{"compound": "B1 MgO", "system": "F_O-Ga_Mg complex, charge +1, spin 1/2, about C4v symmetry, nucleus: Mg with 1 F at 1.95 Å and 5 O at 1.99 to 2.10 Å, 4.49 Å from the atom with the most spin", "method": "r2SCAN on HSE06 geometries", "remark": "this charge is never the stable one; the isotropic part lacks core polarization", "isotropic ²⁵Mg hyperfine coupling a [MHz]": -2.84, "axial ²⁵Mg hyperfine coupling b (A∥ = a + 2b) [MHz]": -0.22}
{"compound": "α-Al2O3", "space_group": "R-3c", "system": "Mg on Al's site next to Mg on Al's site, charge -1, spin 1/2, about C1 symmetry, nucleus: Mg with 6 O at 1.95 to 2.06 Å, part of the defect, 2.02 Å from the atom with the most spin", "method": "DD-PBE0 on HSE06 geometries", "remark": "the isotropic part lacks core polarization", "isotropic ²⁵Mg hyperfine coupling a [MHz]": 1.89, "axial ²⁵Mg hyperfine coupling b (A∥ = a + 2b) [MHz]": -0.38}
{"compound": "4H-SiC", "system": "Mg_Si-Mg_Si complex, 4H polytype, charge -1, spin 3/2, on the hexagonal site of Si and the quasi-cubic site of Si, about C1 symmetry, nucleus: Mg with 4 C at 2.05 to 2.15 Å, part of the defect, 2.09 Å from the atom with the most spin", "method": "PBEsol on HSE06 geometries", "remark": "the isotropic part lacks core polarization", "isotropic ²⁵Mg hyperfine coupling a [MHz]": 1.46, "axial ²⁵Mg hyperfine coupling b (A∥ = a + 2b) [MHz]": -0.63}